Within DFT-r2SCAN, sigma-5 (310)[001] symmetric tilt grain boundary in fcc Ir with Zn impurity (1 solute atom per 0.94 nm²) (remark: not checked against measurements) is found to have a free-surface segregation energy from a substitutional site in bulk Ir (negative if bound) (solute at its most stable site on either fracture surface) of -1.44 eV.